r2SCAN predicts that VSnO4 (space group Cmmm) has an a of 6.485 angstrom, a unit cell dimension b of 6.529 angstrom, a cell parameter along the c axis of 3.110 angstrom, a density ρ of 5.893 g cm⁻³, an average nearest-neighbor distance of 1.945 angstrom and a mean interatomic distance between tin and its 6 nearest neighbouring atoms of 2.057 angstrom.